Simulation summary

TaAl [P63/mmc] | PBEsol | density of states within about 0.4 eV of the Fermi level 0.520 states/eV per atom
(100)-oriented intermetallic Ti2Ni2CuAl5 surface [P4/mbm, #127], t_film = 4.3 Å | r2SCAN | work function 4.2 eV
HfVS4 [P-3m1], Ga substituting for V, 1 in 6 | rVV10 | substitution energy 1.3 eV
InGa3P3As [R3m, #160], neutral As-on-In antisite (As_In), supercell size: 32 atoms | DD-RSH-CAM | calculated widest gap near the Fermi level 0.755 eV | calculated gap between filled and empty levels 0.755 eV
Mg2ZnHgSe2Te2 [Amm2, #38] | HSE06 | hole mass (harmonic mean over directions) 0.316 m_e | energy of mixing from Zn3HgSe2Te2 and Mg3HgSe2Te2 in the Amm2 structure 8.963 meV/atom
hexagonal close-packed aluminium, substitutional Li (Li_Al), on 1 of 36 sublattice sites | r2SCAN | lattice constant a 2.812 Å | lattice constant c 4.657 Å | mean distance from the doped site to its 12 nearest neighbours 2.822 Å | change in volume per atom -0.183 %
(001)-oriented orthorhombic YFO surface, t_film = 7.7 Å | HSE06 (remark: doubtful: it includes the strain energy of another functional's geometry) | surface energy 0.5 J/m²
tialite (dialuminium titanium pentaoxide), Sn incorporated on the Ti sublattice (Sn_Ti), on 1 of 6 sublattice sites | OFR2 | calculated widest gap near the Fermi level 3.337 eV | calculated gap between filled and empty levels 3.337 eV
(100)-oriented Si4CGe3 surface [I-42m, #121], t_film = 13.1 Å | SG4 (remark: doubtful: the gap is so narrow that the bands may be crossed or inverted) | calculated smallest direct gap 0.025 eV
scandium indium tin carbide (Sc4InSnC2) [P-6m2, #187], (11-20) surface plane, t_film = 6.6 Å | HSE06 (remark: doubtful: it includes the strain energy of another functional's geometry) | surface energy 1.5 J/m²
(110)-oriented SnSTe surface [Imma, #74], t_film = 8.3 Å | r2SCAN (remark: doubtful: this method may have relaxed the cell to another structure than the given one) | surface energy 0.2 J/m²
MoAl12 [Im-3], neutral Al interstitial, 52-atom cell, Mo-rich | AM05 (remark: doubtful: it includes the strain energy of another functional's geometry) | defect formation energy 2.1 eV
(0001)-oriented intermetallic Au2Ga2Sn surface [P63/mmc, #194], t_film = 6.4 Å | PET-MAD-S 1.6 (machine-learned potential) | surface energy 0.7 J/m²
Rb2PdF5 [P4/mmm] | r2SCAN | density of states within about 0.4 eV of the Fermi level 0.071 states/eV per atom
rubidium palladium fluoride (Rb2PdF6) [Fm-3m, #225], (111) surface plane, t_film = 19.8 Å | r2SCAN | calculated band gap 2.8 eV
Pt4In [Imma], (001) surface, 13.9 Å film | r2SCAN+D3(BJ)-ATM+SOC | work function 4.7 eV